Calculated properties

orthorhombic CaAlO₄B [Ccc2] by DFT (r2SCAN) → one-dimensional rms displacement of Ca atoms at 298 K 0.088 Å, one-dimensional rms displacement of Al atoms at 298 K 0.079 Å, one-dimensional rms displacement of B atoms at 298 K 0.088 Å, one-dimensional rms displacement of O atoms at 298 K 0.102 Å
cubic barium iron tantalum oxide (Ba₂FeTaO₆) [Fm3̄m] by r2SCAN+U → one-dimensional rms displacement of Ba atoms at 298 K 0.071 Å, one-dimensional rms displacement of Fe atoms at 298 K 0.066 Å, one-dimensional rms displacement of Ta atoms at 298 K 0.052 Å, one-dimensional rms displacement of O atoms at 298 K 0.079 Å
Ir5Sn7 [I4mm] by DFT (r2SCAN) → one-dimensional rms displacement of Ir atoms at 298 K 0.071 Å, one-dimensional rms displacement of Sn atoms at 298 K 0.074 Å
monoclinic potassium strontium zinc oxide (K₂SrZn₂O₄) [C2/m] by DFT (r2SCAN) → one-dimensional rms displacement of K atoms at 298 K 0.127 Å, one-dimensional rms displacement of Sr atoms at 298 K 0.086 Å, one-dimensional rms displacement of Zn atoms at 298 K 0.098 Å, one-dimensional rms displacement of O atoms at 298 K 0.096 Å
ZnIn2SnSb4 [I-42m] by r2SCAN+rVV10 → one-dimensional rms displacement of Zn atoms at 298 K 0.131 Å, one-dimensional rms displacement of In atoms at 298 K 0.124 Å, one-dimensional rms displacement of Sn atoms at 298 K 0.114 Å, one-dimensional rms displacement of Sb atoms at 298 K 0.113 Å
monoclinic YCaP₇O₂₀ [C2/c] by DFT (r2SCAN) → one-dimensional rms displacement of Ca atoms at 298 K 0.096 Å, one-dimensional rms displacement of Y atoms at 298 K 0.087 Å, one-dimensional rms displacement of P atoms at 298 K 0.100 Å, one-dimensional rms displacement of O atoms at 298 K 0.146 Å
tetragonal La₄Si₂O₇S₃ [I4₁/amd] by DFT (r2SCAN) → one-dimensional rms displacement of La atoms at 298 K 0.078 Å, one-dimensional rms displacement of Si atoms at 298 K 0.068 Å, one-dimensional rms displacement of O atoms at 298 K 0.091 Å, one-dimensional rms displacement of S atoms at 298 K 0.104 Å
Zn2(SO3)(SO4) [P-1] by DFT (r2SCAN) → one-dimensional rms displacement of Zn atoms at 298 K 0.102 Å, one-dimensional rms displacement of S atoms at 298 K 0.091 Å, one-dimensional rms displacement of O atoms at 298 K 0.115 Å
phosgenite-type Pb₂CO₃Br₂ by DFT (r2SCAN) → one-dimensional rms displacement of Pb atoms at 298 K 0.155 Å, one-dimensional rms displacement of C atoms at 298 K 0.110 Å, one-dimensional rms displacement of O atoms at 298 K 0.137 Å, one-dimensional rms displacement of Br atoms at 298 K 0.149 Å
Y2Pd2O7 [Fd-3m] by DFT (r2SCAN) → one-dimensional rms displacement of Y atoms at 298 K 0.067 Å, one-dimensional rms displacement of Pd atoms at 298 K 0.048 Å, one-dimensional rms displacement of O atoms at 298 K 0.069 Å
rhombohedral cobalt tin oxide (CoSnO₃) [R3̄] by r2SCAN+U → one-dimensional rms displacement of Co atoms at 298 K 0.071 Å, one-dimensional rms displacement of Sn atoms at 298 K 0.060 Å, one-dimensional rms displacement of O atoms at 298 K 0.074 Å
tetragonal chromium niobium oxide (CrNbO₄) [I4₁md] by r2SCAN+U → one-dimensional rms displacement of Cr atoms at 298 K 0.058 Å, one-dimensional rms displacement of Nb atoms at 298 K 0.068 Å, one-dimensional rms displacement of O atoms at 298 K 0.072 Å
defect chalcopyrite Ga₂CdSe₄ by r2SCAN+rVV10 → one-dimensional rms displacement of Cd atoms at 298 K 0.124 Å, one-dimensional rms displacement of Ga atoms at 298 K 0.106 Å, one-dimensional rms displacement of Se atoms at 298 K 0.107 Å
hexagonal CoEuOS [P6₃mc] by DFT (r2SCAN) → one-dimensional rms displacement of Eu atoms at 298 K 0.088 Å, one-dimensional rms displacement of Co atoms at 298 K 0.090 Å, one-dimensional rms displacement of O atoms at 298 K 0.091 Å, one-dimensional rms displacement of S atoms at 298 K 0.087 Å
orthorhombic nickel platinum oxide (NiPtO₄) [Cmmm] by r2SCAN+U → one-dimensional rms displacement of Ni atoms at 298 K 0.060 Å, one-dimensional rms displacement of Pt atoms at 298 K 0.049 Å, one-dimensional rms displacement of O atoms at 298 K 0.074 Å
β-MnTe₂O₅ by r2SCAN+U → one-dimensional rms displacement of Mn atoms at 298 K 0.094 Å, one-dimensional rms displacement of Te atoms at 298 K 0.091 Å, one-dimensional rms displacement of O atoms at 298 K 0.121 Å
orthorhombic vanadium arsenide (VAs) [Cmcm] by DFT (r2SCAN) → one-dimensional rms displacement of V atoms at 298 K 0.072 Å, one-dimensional rms displacement of As atoms at 298 K 0.067 Å
rhombohedral zinc cobalt fluoride (ZnCoF₆) [R3̄] by r2SCAN+U → one-dimensional rms displacement of Zn atoms at 298 K 0.090 Å, one-dimensional rms displacement of Co atoms at 298 K 0.076 Å, one-dimensional rms displacement of F atoms at 298 K 0.108 Å
monoclinic LiLaC₂O₆ [C2/c] by DFT (r2SCAN) → one-dimensional rms displacement of Li atoms at 298 K 0.112 Å, one-dimensional rms displacement of La atoms at 298 K 0.077 Å, one-dimensional rms displacement of C atoms at 298 K 0.084 Å, one-dimensional rms displacement of O atoms at 298 K 0.106 Å
orthorhombic cesium potassium gold oxide (CsK₂AuO₂) [Pnma] by DFT (r2SCAN) → one-dimensional rms displacement of Cs atoms at 298 K 0.157 Å, one-dimensional rms displacement of K atoms at 298 K 0.146 Å, one-dimensional rms displacement of Au atoms at 298 K 0.122 Å, one-dimensional rms displacement of O atoms at 298 K 0.149 Å
SrSiN2 [P21/c] by DFT (r2SCAN) → one-dimensional rms displacement of Sr atoms at 298 K 0.090 Å, one-dimensional rms displacement of Si atoms at 298 K 0.070 Å, one-dimensional rms displacement of N atoms at 298 K 0.091 Å
orthorhombic terbium nickel silicide (TbNi₄Si) [Cmmm] by DFT (r2SCAN) → one-dimensional rms displacement of Tb atoms at 298 K 0.075 Å, one-dimensional rms displacement of Ni atoms at 298 K 0.073 Å, one-dimensional rms displacement of Si atoms at 298 K 0.070 Å
hexagonal intermetallic Ho₆RhBi₂ [P6̄2m] by r2SCAN+rVV10 → one-dimensional rms displacement of Ho atoms at 298 K 0.098 Å, one-dimensional rms displacement of Rh atoms at 298 K 0.149 Å, one-dimensional rms displacement of Bi atoms at 298 K 0.087 Å
spinel MgY₂Te₄ by r2SCAN+rVV10 → one-dimensional rms displacement of Y atoms at 298 K 0.120 Å, one-dimensional rms displacement of Mg atoms at 298 K 0.126 Å, one-dimensional rms displacement of Te atoms at 298 K 0.119 Å